Simulation summary

half-Heusler PtHfGe, +2.4% biaxial strain in the (111) plane, other dimensions held | DFT (r2SCAN) | mean NN distance: 2.665 Å | shortest Ge–X distance (X in the first shell): 2.661 Å | maximum distance from Ge to its first-shell neighbors: 2.708 Å
HfTi2Sb (P4/mmm), on the lattice of Ti2NbSb | DFT (r2SCAN) | mean NN distance: 2.862 Å | average of the 10 shortest interatomic distances from the Hf site: 2.930 Å
V2SrO6 (C2/m), on the lattice of CaV2O6 | DFT-PBEsol | mean NN distance: 1.787 Å | average of the 6 shortest interatomic distances from the Sr site: 2.445 Å
PbAl2Co2Si (Imma), on the lattice of Co2Al2SiGe | DFT (r2SCAN) | mean NN distance: 2.376 Å | average of the 9 shortest interatomic distances from the Pb site: 2.654 Å
Cd4LaY (F-43m), on the lattice of Mg4LaY | DFT (r2SCAN) | mean NN distance: 3.238 Å | average of the 6 shortest interatomic distances from the Cd site: 3.065 Å
BaPdO3 (P63mc), +2.4% uniaxial strain along [11-20], other dimensions held | DFT (r2SCAN) | mean NN distance: 2.158 Å | shortest O–X distance (X in the first shell): 2.009 Å | maximum distance from O to its first-shell neighbors: 2.024 Å
tetragonal InAgS2, -4.5% biaxial strain in the (001) plane, other dimensions held | DFT (r2SCAN) | mean NN distance: 2.433 Å | shortest S–X distance (X in the first shell): 2.425 Å | maximum distance from S to its first-shell neighbors: 2.460 Å
LuNa3Br6 (R3), on the lattice of Na3LuCl6 | hybrid DFT (HSE06) | mean NN distance: 2.716 Å | average of the 4 shortest interatomic distances from the Br site: 2.786 Å
zincblende Si0.5Ge0.5, +2.25% uniaxial strain along [110], other dimensions held | hybrid DFT (HSE06) | mean NN distance: 2.412 Å | shortest Ge–X distance (X in the first shell): 2.412 Å | maximum distance from Ge to its first-shell neighbors: 2.432 Å
InSb (I4/m), on the lattice of InBi | DFT-PBEsol | mean NN distance: 3.082 Å | average of the 8 shortest interatomic distances from the Sb site: 3.333 Å
Ni3Ta8C (P422), on the lattice of Ta8Si3C | DFT (r2SCAN) | mean NN distance: 2.521 Å | average of the 10 shortest interatomic distances from the Ni site: 2.594 Å
GeSi2 (I41/amd), +2.4% biaxial strain in the (001) plane, other dimensions held | DFT (r2SCAN) | mean NN distance: 2.411 Å | shortest Si–X distance (X in the first shell): 2.399 Å | maximum distance from Si to its first-shell neighbors: 2.436 Å
AlAgS2 (P3m1), +3% biaxial strain in the (0001) plane, other dimensions held | DFT (r2SCAN) | mean NN distance: 2.454 Å | shortest Ag–X distance (X in the first shell): 2.457 Å | maximum distance from Ag to its first-shell neighbors: 2.747 Å
AlAg2BS4 (I-4), +1.5% biaxial strain in the (001) plane, other dimensions held | DFT (r2SCAN) | mean NN distance: 2.158 Å | shortest Al–X distance (X in the first shell): 2.283 Å | maximum distance from Al to its first-shell neighbors: 2.283 Å
Zn3LaGe (Cm), on the lattice of LaAu3Ge | DFT-PBEsol | mean NN distance: 2.720 Å | average of the 5 shortest interatomic distances from the Zn site: 2.672 Å
Au2SrSi2 (I4/mmm), on the lattice of LaAu2Si2 | DFT (r2SCAN) | mean NN distance: 2.645 Å | average of the 16 shortest interatomic distances from the Sr site: 3.339 Å